Calculated properties

formula & space group & case & theory & remark & result \\
\hline
Ta5TiC6 & Cmmm & Ge substituting for C (site 1 of 4), 16.7% Ge & PBE & - & density of states within about 0.4 eV of the Fermi energy 0.325 states/eV per atom \\
Ag$_9$In$_2$Sn & P2/m & - & PBEsol & - & density of states within about 0.4 eV of the Fermi energy 0.290 states/eV per atom \\
WMo3N4 & P-6m2 & neutral N vacancy (next to 6 Mo), 32-atom cell & LDA & - & density of states within about 0.4 eV of the Fermi energy 0.405 states/eV per atom \\
aluminum (Al) & - & - & PBEsol & doubtful & density of states within about 0.4 eV of the Fermi energy 0.373 states/eV per atom \\
ordered Hf$_{0.5}$Ti$_{0.5}$Se$_2$ & P$\bar{3}$m1 & neutral Se-site vacancy (V$_{Se}$) (next to 3 Ti), 24-atom host supercell & PBEsol & - & density of states within about 0.4 eV of the Fermi energy 0.475 states/eV per atom \\
CaRhO3 & Cmcm & N substituting for O (4-fold site), 8.33% N & PBEsol & - & density of states within about 0.4 eV of the Fermi energy 0.471 states/eV per atom; degree of spin polarisation around E$_F$ -13.03 %; total magnetization of the cell 0.948 μ_B; maximum atom-resolved spin moment 0.353 μ_B \\
α-diniobium carbide & Pnma & neutral Nb self-interstitial (Nb$_{i}$), 24-atom host supercell & PBEsol & - & density of states within about 0.4 eV of the Fermi energy 0.479 states/eV per atom \\
Nb$_3$Mo$_3$Al$_2$C$_4$ & P$\bar{3}$m1 & Ti replacing Mo (Ti$_{Mo}$) (6-fold site), 11.1% Ti substitution & LDA & - & density of states within about 0.4 eV of the Fermi energy 0.428 states/eV per atom \\